Computed values

ωB97M-V//ωB97X-D3(BJ) run on gas-phase electron-impact dissociative ionization SeO(OH) + e⁻ → O⁺ + Se(OH) + 2e⁻ (remark: not checked against measurements) finished: thermodynamic threshold energy at 0 K = 17.82 eV
a collision-limit estimate on r²SCAN-D4//PBE0-D3(BJ) run on gas-phase reaction [GaMe2(NEtMe)]2 → 2 GaMe2(NEtMe) (remark: not checked against measurements) finished: log10 k∞ (s⁻¹), upper bound, 200 °C = 1.5, log10 k∞ (s⁻¹), upper bound, 300 °C = 4.9, log10 k∞ (s⁻¹), upper bound, 400 °C = 7.2
harmonic transition-state theory on rev-vdW-DF2 run on reaction Cu(Cp)* + H* → Cu* + CpH* on Al-terminated θ-CuAl2(001) (remark: this method missed its lab check on barriers; the surface itself rearranges; the saddle is only one stage's, and another may be higher; DFT didn't follow the whole path) finished: common logarithm of the rate constant of the back reaction in s⁻¹ per site, at 300 °C and unit coverages = 5.0
r²SCAN+rVV10 run on a-SiCN:H (21 at.% H, Si46N32C26H28), reaction Si-C + H2O → Si-OH + H-C of one molecule with one Si-C bond, at one 1.92 Å bond picked for a low transition state, with the attacked Si bonded to 2 N and 2 C, and the leaving C to 1 H and 3 Si at angles of 84°, 111° and 113° to the bond (remark: barely checked against measurements; the glass is a bond-switching model; other bonds change too; this glass's gap and easiest reactions may be those of defects; probably about 0.2 eV too low, to judge by coupled cluster on molecules; the highest of 2 saddles; a higher saddle may lie on the way) finished: reaction barrier measured from the molecule's most stable state beside the bond = 0.48 eV
r²SCAN-D4//ωB97X-D3(BJ) run on gas-phase electron-impact dissociative ionization AlH3 + e⁻ → H⁺ + AlH2 + 2e⁻ (remark: not checked against measurements) finished: thermodynamic threshold energy at 0 K = 17.02 eV
ωB97M-V without VV10//ωB97X-D3(BJ) run on gaseous GeMeF2, name: difluoro(methyl)germanium (remark: not checked against measurements) finished: electronic contribution to the mean static polarizability = 6.64 Å³
rev-vdW-DF2 run on surface reaction CH2CN_ads → CH2_ads + CN_ads at the Ni/Si-terminated (111) surface of NiSi (remark: not checked against measurements) finished: ΔE_rxn (species adsorbed separately) = 0.57 eV
r²SCAN+rVV10 on rescaled rev-vdW-DF2 geometries run on Ni in place of one Si atom 0.6 Å below the Ni-terminated δ-Ni2Si(100) surface, axes b < a < c (remark: the same calculation in rev-vdW-DF2 missed its lab check on pure metals) finished: energy of the impurity at this site relative to the same kind of site 3.5 Å deep (negative means more stable here) = 0.37 eV
r²SCAN+rVV10//rev-vdW-DF2 run on Al(CH3CH(CH2)CH3)3I adsorbed on Al-terminated Al3Ta(110) (remark: the same calculation in rev-vdW-DF2 missed its lab check) finished: ΔEf [Al(s), CH4(g), HI(g), H2(g) reference] = 5.78 eV
rev-vdW-DF2 on r²SCAN+rVV10 geometries run on Si2N2O glass, reaction Si-N + H2O → Si-OH + H-N of one molecule with one Si-N bond, at one 1.75 Å bond picked as typical, with the attacked Si bonded to 1 O and 3 N, and the leaving N to 3 Si at angles of 87° and 134° to the bond (remark: not checked against measurements; a learned potential made the glass; other bonds change too) finished: pre-reactive complex energy relative to the separated reactants (free molecule and empty glass) = 0.28 eV
a collision-limit estimate on PBE0-D3(BJ) run on gas-phase reaction ZnMeBr → ZnBr + Me (remark: not checked against measurements) finished: log10 k∞ (s⁻¹), upper bound, 200 °C = -15.0, log10 k∞ (s⁻¹), upper bound, 300 °C = -9.2, log10 k∞ (s⁻¹), upper bound, 400 °C = -5.2
r²SCAN+rVV10 run on a free-standing (101) film of 6 cation layers cut from rutile (P42/mnm) SnO2, with 1 × (3 O replaced by 2 N) on each face per 27 Å² cell (remark: not checked against measurements) finished: interlayer separation Δz between cation planes 1 and 2 (plane 1 at the surface, two-face average) = 2.207 Å, interlayer separation Δz between cation planes 2 and 3 (plane 1 at the surface, two-face average) = 2.669 Å, interlayer separation Δz between cation planes 3 and 4 (plane 1 at the surface, two-face average) = 2.649 Å
RPBE on r²SCAN geometries run on NNb in P-6m2, vacancy-mediated migration of Cu, on N's site, paired with a vacancy of N, rich limits set by the pure elements or spontaneous vacancies, ignoring other compounds (remark: the same calculation in r2SCAN missed its lab check; diffusion in real samples may be far faster) finished: Nb-rich activation energy for diffusion via equilibrium vacancies = 3.66 eV, N-rich activation energy for diffusion via equilibrium vacancies = 5.57 eV
r²SCAN run on a-In-Ga-Zn-O (In:Ga:Zn = 1:4:1) containing an H_i defect, charge +1, as a hydroxyl whose O is bonded to Ga at 1.87 Å, In at 2.25 Å, with the next O 2.42 Å from H (remark: a learned potential made the glass; this method's wavenumbers just missed their lab check) finished: harmonic O–H bond-stretching wavenumber = 3669 1/cm, d_O-H = 0.971 Å, Bader charge of H = 0.61 e
RPBE//rev-vdW-DF2 run on HF adsorbed on Si-terminated TiSi2(111) (Strukturbericht C54) (remark: the same calculation in rev-vdW-DF2 missed its lab check) finished: surface binding energy of the adsorbate, Eb (negative if bound) = -0.05 eV
LC-ωPBE-D3(BJ)/SMD//B3LYP-D4 run on aqueous-phase Ge–O bond-breaking reaction between H3PO4 and Ge(OH)3-OH, 3 further explicit waters, etchant at 1 mol/L, an alternative to the lowest path found, associative path (remark: this method missed its lab check) finished: overall free-energy barrier ΔG‡ (25 °C, largest climb from the reactants or any earlier minimum) = 47.7 kJ/mol
PBEsol run on rs-MgO (16-f.u. supercell, 4 Mg replaced with Be), one quasi-random cell, (001) film at +1% biaxial strain, space group P1, pseudocubic axes a ≤ b (remark: the same calculation in r2SCAN+rVV10 missed its lab check; r2SCAN+rVV10 missed a lab check of how strain shifts anatase's soft mode) finished: frequency of the a-polarised soft phonon = 375 1/cm, b-axis soft-mode frequency = 259 1/cm, soft phonon frequency for polarization along c = 428 1/cm, soft-mode fraction of the ionic dielectric constant along a = 0.15, soft-mode share of the b-axis lattice permittivity = 0.07, proportion of the ionic dielectric response along c arising from the soft phonon = 0.07
r²SCAN run on TiAl3 in I4/mmm, O migration by the interstitial mechanism (remark: not checked against measurements) finished: Em (3D diffusion, without ZPE) = 0.46 eV, ZPE-corrected migration barrier for 3D diffusion = 0.45 eV
PBEsol on HSE06 geometries run on diamond cubic Si in Fd-3m, interstitial Sc, charge +1, spin 1, about C3v symmetry, nucleus: Si with 4 Si at 2.32 to 2.49 Å and 1 Sc at 2.51 Å, 2.51 Å from the atom with the most spin, mean of 3 alike (remark: the ground state is unsure) finished: atomic spin population (Voronoi partitioning) = 0.042 electrons
r²SCAN+rVV10 run on Zn-W co-doped wurtzite GaN with 12.5% Zn and 4.17% W on the cation sites, stress-free, one quasi-random Ga40Zn6W2N48 cell finished: effective coordination number of Ga = 3.9, average bond length lav of Ga = 1.941 Å, effective coordination number of Zn = 3.9, average bond length lav of Zn = 2.018 Å, effective coordination number of W = 4.0, average bond length lav of W = 1.874 Å
ωB97M-V//ωB97X-D3(BJ) run on SFCl⁺ + F + 2e⁻ channel in electron ionization of gaseous SF2Cl (remark: not checked against measurements) finished: thermodynamic threshold energy at 0 K = 11.74 eV
PBE0-D3(BJ) run on the gas-phase reaction GaCl2(StBu) → GaCl2 + StBu finished: reactant Ga-S distance to the leaving group = 2.155 Å, total bond order to the leaving ligand (Wiberg-Mayer analysis) = 1.15, relaxed stretching force constant of the bond being broken = 238 N/m, Bader charge of the leaving ligand in the reactant = -0.32 e, bond snapping energy (electronic, unrelaxed fragments) = 330 kJ/mol
r²SCAN on r²SCAN+rVV10 geometries run on a free-standing (001) film of 8 cation layers cut from tetragonal (P42/nmc) HfO2, indexed on a 3.6 × 3.6 × 5.2 Å cell, with 2 H2O taken up on each face per 25 Å² cell (remark: not checked against measurements; it may have no barrier to the lower form; sensitive to the arrangement of H; only metastable) finished: abs(E_vac(top face) − E_vac(bottom face)) = 0.00 eV
ωB97M-V//ωB97X-D3(BJ) run on gaseous MoMe5⁺, rearranged, cation of: pentamethylmolybdenum finished: spin multiplicity of the lowest electronic state = 3
LDA on r²SCAN+rVV10 geometries run on proton sitting on O at the 180° domain wall parallel to (010) in the polar orthorhombic Pca2₁ phase of HfO2, with the tetragonal pattern reversed and the polar layers in register, which is locally Pbca, charge +1, defect at (0.25, 0.75, 0.25) of the non-polar parent's cell, 3-fold O site, one defect per 53 Å² of wall (remark: not checked against measurements; uncorrected for its images' field, which can attract the wall) finished: defect–domain-wall binding energy (positive = attractive) = 0.012 eV, energy difference between the two domains (absolute value) = 0.001 eV
optB88-vdW//rev-vdW-DF2 run on carbon-depositing step CH2C(C)O* → CH2CO* + C* on the (10-15) face of ruthenium (remark: not checked against measurements) finished: ΔE_rxn (species adsorbed separately) = 0.64 eV
LDA run on polar orthorhombic (Pca21) HfO2 with Ca on 6.25% of the cation sites and compensating vacancies on 3.12% of the O sites, stress-free, one quasi-random Hf30Ca2O62 cell, single domain, axis 1 the long one and 3 along the polarization as counted from fluorite (remark: not checked against measurements) finished: e33 piezoelectric coefficient = -1.24 C m⁻², e31 piezoelectric coefficient = -0.81 C m⁻², e32 piezoelectric coefficient = -1.33 C m⁻², e15 piezoelectric coefficient = -0.09 C m⁻², e24 piezoelectric coefficient = 0.60 C m⁻²
HSE06 run on O vacancy near the amorphous HfO2/amorphous SiO2 interface, 2.7 Å into the amorphous HfO2 from interface 1, at a site bonded to 3 Hf, Fermi level at the VBM of amorphous HfO2, against O2 molecules (remark: one site in one model; includes a wider rearrangement of the stack; not converged with the cell's size; a lower structure may be missing; not checked against measurements) finished: defect formation energy in charge state +2 = -1.91 eV
r²SCAN run on W substituting for Al at the Σ3 (112)[1-10] symmetric tilt grain boundary in CsCl-type RuAl, 4.59 solute atoms per nm² finished: minimum W-Ru distance = 2.57 Å, minimum W-Al distance = 3.01 Å, q_Bader(W solute) = 0.82 e, segregation-induced normal expansion of the grain boundary, relative to the undecorated boundary = 0.10 Å
r²SCAN-D4//ωB97X-D3(BJ) run on gas-phase ion-pair dissociation e⁻ + RuOCl3 → RuCl3⁺ + O⁻ + e⁻ (remark: not checked against measurements) finished: thermodynamic threshold energy at 0 K = 12.27 eV
r²SCAN ΔSCF on r²SCAN+rVV10 geometries run on fluorinated MgO(111), with 13.1 bridging F per nm², surface O atom (bonded to 3 Mg, and to O of the adsorbate; 2.7 Å below the adsorbate-free surface's top heavy atom) beside adsorbed atomic O, coverage 1.09 per nm² (remark: its lab check passed, but had no case like this; a bond of the surface opens) finished: binding energy Eb of the oxygen 1s level with respect to the vacuum level of the surface without adsorbates (calibrated to one measured line) = 538.78 eV, ΔBE(O 1s) vs. the substrate peak = 2.09 eV, O 1s initial-state shift vs. the substrate line = 1.71 eV, screening component of the substrate-referenced oxygen 1s binding-energy shift = 0.38 eV
ωB97M-V//r²SCAN+rVV10 run on amorphous Al2O3 surface with an OH density of 7.2 nm⁻², isopropanol adsorbed, 1.11 nm² cell (remark: not checked against measurements; one patch of a glass that a learned potential made; the slab has a lower form) finished: non-dissociative adsorption energy (negative if bound) = -1.26 eV